Calculated properties

Bi2NiMg6 (P-62m) was studied in r²SCAN, where its states at the Fermi level per eV per atom of its element (Ni 3d) equals 0.13, its states at the Fermi level per eV per atom of its element (Bi 6s) equals 0.008 and its states at the Fermi level per eV per atom of its element (Bi 6p) equals 0.25.
Within r²SCAN, Au11CaSi (C2/m) is found to have a field gradient Vzz (Ca) of -0.28 ×10²¹ V/m², a field gradient's asymmetry (Ca) of 0.05, a quadrupole coupling size (Ca) of 0.272 MHz, a highest NQR line (Ca) of 0.058 MHz, a field gradient Vzz (Si) of -4.34 ×10²¹ V/m² and a field gradient's asymmetry (Si) of 0.61.
Within r²SCAN, Li3AlMo2O14As2 (P-1) is found to have an elastic constant (C44) of 55.1 GPa, an elastic constant (C55) of 42.2 GPa, an elastic constant (C66) of 36.1 GPa, an elastic constant (C14) of 14.2 GPa, an elastic constant (C15) of 6.3 GPa and an elastic constant (C16) of -18.4 GPa.
C3H7N11O2 (Cc) was studied in r2SCAN+rVV10, where its electrons per atom (filled shells, N 2p) equals 3.2 and its band centre from the valence band top (filled shells, N 2p) equals -5.33 eV.
Within r²SCAN, CrMo5Si2 (P-4m2) is found to have a mean spins with what they induce (Cr) of 0.74 μB.
V2CoBaO8 (P-3) was studied in r2SCAN+U, where its elastic constant (C15) equals 4.6 GPa.
Within r2SCAN+rVV10, C6H4N3Cl (P-1) is found to have a field gradient Vzz (Cl) of 37.4 ×10²¹ V/m², a field gradient's asymmetry (Cl) of 0.05, a quadrupole coupling size (Cl) of 74.0 MHz and a highest NQR line (Cl) of 37.0 MHz.
Nd2H2I3Br (P3m1) was studied in r2SCAN+rVV10, where its hole mass (in the ab plane) equals 1.4 m_e and its hole mass (along c) equals 1.8 m_e.
Sr2Au3Al5 (Ibam) was studied in r²SCAN, where its resistivity times mean free path along worst axis equals 20.3 ×10⁻¹⁶ Ω m².
Within r2SCAN+U, Co2Fe3TiP6O24 (R3) is found to have an energy above hull of 39 meV/atom and a density of 3.49 g/cm³.
B20 MnSi was studied in r²SCAN, where its electrons per atom (filled shells, Mn 3d) equals 6.0, its band centre from the Fermi level (filled shells, Mn 3d) equals -2.38 eV, its electrons per atom (filled shells, Si 3p) equals 2.9 and its band centre from the Fermi level (filled shells, Si 3p) equals -4.65 eV.
RbKTl2O2 (Cm) was studied in r2SCAN shifted to the HSE06 gap, where its refractive index at 589 nm (at 10° from c) equals 2.31, its refractive index at 589 nm (at 27° from a) equals 2.35 and its refractive index at 589 nm (along b) equals 2.37.
Within r²SCAN, ordered IrGa0.25Al0.75 (P4/mmm) is found to have a states at the Fermi level per eV per atom of its element (Ir 5d) of 0.30, a states at the Fermi level per eV per atom of its element (Ga 4s) of 0.007, a states at the Fermi level per eV per atom of its element (Ga 4p) of 0.071 and a states at the Fermi level per eV per atom of its element (Al 3p) of 0.065.
Within r²SCAN, TlCu2O10Se2 (C2/m) is found to have an elastic constant (C46) of 2.2 GPa.
Within r2SCAN+U, Co2P3O10 (P-1) is found to have an elastic constant (C44) of 33.3 GPa, an elastic constant (C55) of 30.8 GPa, an elastic constant (C66) of 22.6 GPa, an elastic constant (C14) of -3.0 GPa, an elastic constant (C15) of 14.1 GPa and an elastic constant (C16) of 5.1 GPa.
CdTi2 (I4/mmm) was studied in r²SCAN, where its plasma frequency equals 3.26 eV, its rms Fermi velocity equals 3.55 ×10⁵ m/s, its resistivity times mean free path equals 19.5 ×10⁻¹⁶ Ω m², its lowest plasma frequency equals 3.08 eV, its highest plasma frequency equals 3.35 eV and its resistivity times mean free path along best axis equals 16.5 ×10⁻¹⁶ Ω m².